Calculated properties

GW (G0W0 from r2SCAN) predicts that MgCd$_{2}$Hg$_{2}$Te$_{5}$ (magnesium cadmium mercury telluride) (space group Imm2) (ε$_{biax}$ = +4.5% in the (001) plane) has a calculated smallest direct gap of 0.716 eV.
PET-OMat-S (machine-learned potential) predicts that ScNi$_{2}$TaO$_{6}$ (scandium nickel tantalum oxide) (space group R3) has a lowest optical phonon at the zone centre (negative if imaginary) of 146.7 cm⁻¹.